Calculated properties

Q: What does r²SCAN + SOC give for V2CrCo [P4/mmm]?
A: The magnetic anisotropy constant is 0.065 MJ/m³, the magnetic anisotropy energy is 0.0050 meV per magnetic atom, the magnetic anisotropy field is 0.57 T, the magnetic hardness parameter is 0.99 and the bound on the energy product is 17 kJ/m³.

Task: estimate the r2SCAN result for Ni6Ca3Ge2 [Im-3m].
Answer: states at Fermi level 0.57 per eV per atom and unenhanced Sommerfeld coefficient 14.7 mJ/(mol K²)

Task: estimate the r2SCAN result for AuCo3Zr8 [C222].
Answer: field gradient Vzz (Au) -8.02 ×10²¹ V/m², field gradient's asymmetry (Au) 0.98, quadrupole coupling size (Au) 106 MHz and highest NQR line (Au) 61.0 MHz

Q: What does r²SCAN with HSE06 band edges give for Ta_Hf in HfAg2F6 [P-62m] (at the chemical potential limit most favorable to the defect) (remark: further charges may be stable)?
A: The formation energy with Fermi level in mid gap is 1.48 eV.